## BaRhIn3 in Cmmm
r²SCAN results
worst-axis resistivity scaling figure of merit ρ_0 × λ: 28.7 ×10⁻¹⁶ Ω m²

## Pd4Se in P-421c
r²SCAN results
worst-axis resistivity scaling figure of merit ρ_0 × λ: 32.6 ×10⁻¹⁶ Ω m²

## CaIrGaAl in Cmc21
r²SCAN results
worst-axis resistivity scaling figure of merit ρ_0 × λ: 39.4 ×10⁻¹⁶ Ω m²

## PaFe2B6 in Immm
r²SCAN results
worst-axis resistivity scaling figure of merit ρ_0 × λ: 20.5 ×10⁻¹⁶ Ω m²
degree of transport spin polarisation: -19 %

## Y5RhSe4 in I4/mmm
r²SCAN results
worst-axis resistivity scaling figure of merit ρ_0 × λ: 75.2 ×10⁻¹⁶ Ω m²

## CaSn2Sb2 in R-3m
r2SCAN+rVV10 results
worst-axis resistivity scaling figure of merit ρ_0 × λ: 288 ×10⁻¹⁶ Ω m²

## BaAu4Ga in C2/m
r²SCAN results
worst-axis resistivity scaling figure of merit ρ_0 × λ: 24.5 ×10⁻¹⁶ Ω m²

## La4IrGe in P21/m
r²SCAN results
worst-axis resistivity scaling figure of merit ρ_0 × λ: 35.6 ×10⁻¹⁶ Ω m²
degree of transport spin polarisation: -2 %